Simulation summary

| formula | case | method | remark | surface stress along the 5.13 Å cell edge (tensile positive) [N/m] | in-plane surface stress normal to the 5.13 Å lattice vector (positive = tensile) [N/m] | abs. shear surface stress (along the 5.13 Å cell axis) [N/m] |
|---|---|---|---|---|---|---|
| freestanding ZrO2 membrane with (010) faces and 6 cation layers, derived from the monoclinic P21/c polymorph | each face with 2 extra O in peroxide form per 27 Å² surface cell | r2SCAN+rVV10 | not checked against measurements | -0.38 | 4.27 | 0.99 |